Calculated properties

We ran revTPSS on P_As^0 (site 2 of 3) in Al2In4P3As3 (R3) (24 atoms per supercell, pure elements as reference) (remark: doubtful: it includes the strain energy of another functional's geometry) and found that its defect formation enthalpy ΔHf is -0.10 eV.